First-principles data

When orthorhombic Sn2Si3Ge5 (Imm2) is calculated with GLLB-SC, the harmonic average of the effective mass of holes over crystal directions is 0.091 m0. We ran PBE on MgGeO3 ilmenite (remark: doubtful) and found that its harmonic average of the effective mass of holes over crystal directions is 2.053 m0.